Calculations on the reaction PC4H11O3* → PC4H10O2* + HO* at a full inhibitor layer of butylphosphonic acid (bound by BuPO3H2 → PC4H10O3* + ½ H2; 5.4 per nm²) on bare W(110) surface (A = 1.48 nm² per cell) with transition-state theory on rev-vdW-DF2//r2SCAN+rVV10 (remark: r2SCAN+rVV10 missed its lab check on layers' densities and losses; an unconfirmed saddle; other bonds change too; the products may lie far above their lowest places; with estimated vibrations) yield a log10 of the reverse rate constant in s⁻¹ at 250 °C of 7.0.